When P substituting for C in rock-salt ZrC (Fm-3m) (1 in 16) is calculated with PBE, the substitutional energy is 0.06 eV.
When MoFeAl (I4mm, No. 107) is calculated with PBEsol, the near-Fermi-level density of states (DOS, window half-width ≈ 0.2 eV) is 0.729 states/eV per atom, the ⟨v<sub>F</sub>⟩ is 2.927 10⁵ m/s, the VRH shear modulus G is 114.0 GPa, the VRH-averaged elastic modulus E is 290.9 GPa, the elastic stiffness c11 is 348.9 GPa and the elastic stiffness c12 is 126.4 GPa.
We ran PBEsol on ordered Zn<sub>0.5</sub>Cd<sub>0.5</sub>O (P4/mmm, No. 123) and found that its V/N is 11.6 Å³ per atom.
When the Mn<sub>2</sub>Cu<sub>3</sub>(100) surface (C2/m, No. 12) (3.7 Å thick) is calculated with PBE, the net magnetization is 1.70 μB per atom.